| Crystal | Space group | Theory | Volume at 300 K with vibrations by PBEsol [Å³ per atom] |
|---|---|---|---|
| Fe-Ni compound Fe3Ni2 | I4/mmm | PBEsol, at 300 K with vibrations | 10.97 |
| SrZn2O3 | Cmc21 | PBEsol, at 300 K with vibrations | 14.15 |